Calculated properties

formula & theory & remark & valence-band offset (film minus the substrate) [eV] & conduction-band offset (film minus the substrate) [eV] & expt. \\
\hline
zinc-blende AlSb(110)/monoclinic SrNb$_{2}$O$_{6}$(010) & r2SCAN+rVV10 with HSE06 band edges & - & 3.56 & 0.60 & - \\
Fm-3m YN(100) on P-3m1 Ba3MgNb2O9(11-20) & r2SCAN+rVV10 with HSE06 band edges & - & 3.23 & 0.04 & - \\
Fd-3m Ge(100) on I-42d ZnSnAs2(100), fit 3 & r2SCAN+rVV10 with HSE06 band edges & this method missed its lab check & 0.19 & 0.22 & - \\
cubic ZrO$_{2}$(110)/trigonal SrMg$_{2}$As$_{2}$(10-11) & r2SCAN+rVV10 with HSE06 band edges & - & -3.60 & -0.46 & - \\
cubic InSb(110)/tetragonal ZrO$_{2}$(100) & r2SCAN+rVV10 with HSE06 band edges & - & 4.01 & -1.59 & - \\
rhombohedral La$_{4}$Ti$_{3}$O$_{12}$(0001)/hexagonal InGaO$_{3}$(0001) & r2SCAN+rVV10 with HSE06 band edges & - & 0.38 & 1.58 & - \\
cubic GaSb(110)/cubic Th$_{3}$P$_{4}$(110) & r2SCAN+rVV10 with HSE06 band edges & - & 0.73 & 0.80 & - \\
rock-salt MgO(100)/tetragonal SnO$_{2}$(110) & r2SCAN+rVV10 with HSE06 band edges & - & 0.92 & 4.76 & - \\
tetragonal InGaAs$_{2}$(112) [zincblende (110)]/cubic CuBr(110) & r2SCAN+rVV10 & not checked against measurements & -0.11 & -0.74 & - \\
Fd-3m Si(110) on F-43m SiC(110) & r2SCAN+rVV10 with HSE06 band edges & - & 1.40 & 0.29 & the interface of Si with SiC (amorphous): valence band offset 0.6 eV (in size, film, both layers hydrogenated amorphous, stoichiometric SiC, approximate, XPS) \\
trigonal CaCd$_{2}$Sb$_{2}$(0001)/fluorite-type RaF$_{2}$(111) & r2SCAN+rVV10 with HSE06 band edges & - & 6.03 & -1.19 & - \\
P63mc AlN(0001)B on P63mc ZnO(0001)A, fit 3 & DFT-HSE06 & this method missed its lab check & -0.43 & 2.68 & the interface of AlN with ZnO: valence band offset 0.4 eV (in size, film, ZnO grown by plasma-enhanced MBE, XPS), conduction band offset 3.3 eV (AlN's edge is the higher, film, ZnO grown by plasma-enhanced MBE, XPS) \\
wurtz-stannite Cu$_{2}$HgSiSe$_{4}$(110)/β-Zr$_{2}$N$_{2}$S(0001) & r2SCAN+rVV10 with HSE06 band edges & - & 0.50 & 0.10 & - \\
P-4m2 CdZnTe2(112) [zincblende (110)] on I-42d AgAlTe2(110), fit 2 & DFT-HSE06 & not checked against measurements & 0.02 & -0.41 & - \\
triclinic In$_{4}$Sn$_{3}$O$_{12}$(01-1)/trigonal HfS$_{2}$(0001) & r2SCAN+rVV10 with HSE06 band edges & - & -1.38 & -0.44 & - \\
I-42d ZnSnAs2(100) on F-43m InP(100), fit 2 & r2SCAN+rVV10 with dielectric-dependent hybrid r2SCAN band edges & not checked against measurements & 0.57 & -0.34 & - \\